Computed values

## GaN, iron at the gallium position adjacent to calcium at the gallium position, charge -1, spin 5/2, about Cs symmetry, nucleus: Ga with 4 N at 1.94 to 1.95 Å, 3.15 Å from the atom with the most spin, mean of 2 alike
DD-PBE0 on HSE06 geometries results
CQ(⁶⁹Ga): -1.50 MHz
atomic spin population (Voronoi partitioning): 0.009 electrons